DFT results

Calculations on HfTiO4 (hafnium titanium oxide) [C2] (under biaxial strain of -1% in the (001) plane) with PBEsol yield a strain energy of 1.827 meV atom⁻¹ and a ⟨σ_∥⟩ (tension positive) of -2.187 GPa.